Simulation summary

crystal & symmetry & case & theory & remark & E$_{form}$ [eV] \\
\hline
SnNb2MoS8 & P3m1 & neutral S vacancy (site 1 of 8), 36-atom cell, from the pure elements & r²SCAN+rVV10 & doubtful & 2.63 \\